Calculated properties

formula & symmetry & system & method & remark & result \\
\hline
fourth transition state in the aqueous cleavage of the Ge-O bond of GeCl3-OGeH3 (a cluster model of GeO2) by H2O2 (keeping its O-O bond) & - & 3 further explicit waters, etchant at 1 mol/L, associative path; at this point: Ge-O forms & ωB97M-V/SMD//B3LYP-D4 & - & Ge-O Wiberg bond order (bond to the leaving group) 0.46; intrinsic atomic orbital charge on the central Ge 1.26 e; intrinsic atomic orbital charge on the leaving O -0.76 e; Ge-O Wiberg bond order (forming bond) 0.05 \\
wolfram & Im-3m, no. 229 & freestanding 1.19 nm thick membrane with (111) surface orientation, made, number of atomic layers N = 13 & RPBE on rescaled r²SCAN geometries & not checked against measurements & excess energy over the bulk crystal (0 K) 0.575 eV/atom; excess energy per nominal surface area (0 K) 3.38 J/m² \\
anatase TiO2:Al,Mo (2 Al and 1 Mo at Ti sites, 8-formula-unit cell) & - & lowest-energy configuration found, zero stress & DFT (PBEsol) & the same calculation in r2SCAN+rVV10 missed its lab check; these methods wrongly put other TiO2 phases below rutile & energy relative to the rutile phase -37.1 meV per formula unit \\
supported Pt6 cluster on the bare (10-10) facet of ZnO in the wurtzite (B4) structure & - & putative global minimum, unreacted with the surface & DFT (PBEsol) & the same calculation in r2SCAN+rVV10 missed its lab check; rests on an intact structure that is metastable against reacting with the surface & binding energy per atom against isolated adatoms (positive if bound) 1.65 eV; energy to detach one atom as an isolated adatom 2.21 eV; energy per atom relative to the bulk metal 1.61 eV; energy to split into adsorbed clusters of 4 and 2 atoms 3.26 eV; energy to split into adsorbed clusters of 3 and 3 atoms 2.60 eV \\
non-crystalline In–Ga–Zn oxide with [In]:[Ga]:[Zn] = 2:1:1 & - & O atom (bonded to 4 In; 2.41 Å from the defect) at an O vacancy holding two H (charge +2; as one H on metal and a hydroxyl; the missing O was bonded to 3 In; nearest metals In at 1.9 Å, In at 2.1 Å, In at 2.3 Å, In at 3.1 Å and Ga at 3.3 Å) & r2SCAN meta-GGA & not checked against measurements; a learned potential made the glass; without the cell's charged background, about 0.2 eV higher per unit of positive charge; with the core hole its sign may differ & initial-state O 1s binding-energy shift (relative to its element's mean in the defect-free film) 0.46 eV; initial-state O 1s binding-energy shift (relative to the same atom without the defect) 0.77 eV \\
amorphous SiO2 with 4.1×10¹⁴ OH/cm² & - & reaction O-H* + Hf(NMe2)4 → O-Hf(NMe2)3* + HNMe2 (Hf(NMe2)4 = tetrakis(dimethylamido)hafnium) at a full inhibitor layer of butylphosphonic acid (bound by BuPO3H2 + OH* → PC4H10O3* + H2O; 3.4 per nm²), A = 1.45 nm², P = 10 Pa & transition-state theory on ωB97M-V//r²SCAN+rVV10 & not checked against measurements; from a constrained structure, not a true saddle; one patch of a glass that a learned potential made; the slab has a lower form; with estimated vibrations & log10 of the rate constant of the reaction from the adsorbed state in s⁻¹ (250 °C) -32.0 \\
splitting of adsorbed TiI2 into adsorbed TiI and one iodine adatom on the silicon-terminated (210) face of TiSi (axis lengths b < c < a) & - & - & r²SCAN+rVV10//rev-vdW-DF2 & this method puts whole depositions too far uphill & reaction energy (each species adsorbed separately) 0.88 eV \\
surface vacancy on hcp Ru(11-20) & - & larger supercell (160 sites), unreconstructed surface & DFT (PBEsol) & not checked against measurements; uses lower magnetic states in which it wasn't relaxed; this ideal face wouldn't be stable in equilibrium & formation energy (against the bulk) 0.30 eV \\
gaseous BEt & - & name: ethylboron & r²SCAN-D4//ωB97X-D3(BJ) & this method's mean absolute error is over its lab check's limit & vertical ionization energy 8.18 eV \\
the reaction SiBr2I* → SiBr2* + I* on Si-terminated C54-TiSi2(111) & - & - & rev-vdW-DF2 & not checked against measurements & reaction energy (each species adsorbed separately) -0.18 eV \\
a-Si3N4 with 4.3 NH2/nm² and 4.3 NH/nm² & - & reaction N-H* + HfCl4 → N-HfCl3* + HCl at a full inhibitor layer of methanesulfonic acid (bound by MeSO3H + NH2* → CH3SO3* + NH3; 3.4 per nm²), A = 1.16 nm², P = 10 Pa & transition-state theory on HSE06-D3(BJ)//r²SCAN+rVV10 & not checked against measurements; its edge-sharing tetrahedra may be unusually reactive; one patch of a glass that a learned potential made; the slab has a lower form; with estimated vibrations & log10 of the net rate per site in s⁻¹, ignoring competing reactions (150 °C) -13.4; log10 of the net rate per site in s⁻¹, ignoring competing reactions (250 °C) -8.4; log10 of the net rate per site in s⁻¹, ignoring competing reactions (350 °C) -6.2 \\
Ca vacancy on the Ca termination of C15-phase Al2Ca(100) & - & ideal bulk truncation, energetically most favorable termination & RPBE & the same calculation in r2SCAN missed its lab check on pure metals' adatoms; this ideal face wouldn't be stable in equilibrium & migration barrier (along the slower of two perpendicular surface axes) 1.36 eV; migration barrier (along the faster of two perpendicular surface axes) 1.29 eV \\